crystal; symmetry; theory; result
IrNi4; #87; HSE; "density of states within about 0.2 eV of the Fermi energy 0.374 states/eV per atom; electron spin polarization in an energy window around EF -35.97 %; maximum atom-resolved spin moment 1.010 μB"
LaTiN2; P4/mmm; r2SCAN+SOC; "density of states within about 0.2 eV of the Fermi energy 0.349 states/eV per atom; mean carrier speed at the Fermi energy 3.383 10⁵ m/s"